DFT results

r2SCAN+rVV10//rev-vdW-DF2 gives *MoO<sub>2</sub>Cl → *MoOCl + *O on t-MoSi<sub>2</sub>(112) (tetragonal phase, Si-terminated) (remark: the same calculation in rev-vdW-DF2 missed its lab check; the surface itself rearranges; the saddle has no imaginary mode on a rigid slab) an activation barrier from the adsorbed reactant of 1.06 eV.